| crystal | space group | functional | bulk elastic modulus [GPa] |
|---|---|---|---|
| Al₂₀Li₄O₃₁ | R3 | r2SCAN | 206 |
| GeSi7O16 | P3121 | r2SCAN | 40 |